## 4H-carborundum, nearest-neighbor B_Si–Ga_Si pair, 4H polytype, charge -1, spin 1/2, on the hexagonal site of Si and the hexagonal site of Si, about C1 symmetry, nucleus: C with 1 B at 1.82 Å and 3 Si at 1.88 to 1.89 Å, 2.72 Å from the atom with the most spin
PBEsol on HSE06 geometries results
isotropic HFCC for ¹³C: 31.9 MHz
dipolar ¹³C hyperfine coupling constant T (A∥ = a_iso + 2T): 10.0 MHz
Voronoi spin population of the atom: 0.099 electrons

## cubic carbon in Fd-3m, nearest-neighbor N_C–V_C pair, charge 0, spin 1/2, about Cs symmetry, nucleus: C with 3 C at 1.49 to 1.51 Å, 2.68 Å from the atom with the most spin
HSE06 results
remark: may be spin-contaminated
isotropic HFCC for ¹³C: -176 MHz
dipolar ¹³C hyperfine coupling constant T (A∥ = a_iso + 2T): -53.5 MHz
Voronoi spin population of the atom: -0.518 electrons
Ns↑ − Ns↓ in the atom's PAW sphere: -0.034 electrons
l = 1 component of the spin population in the atom's PAW sphere: -0.302 electrons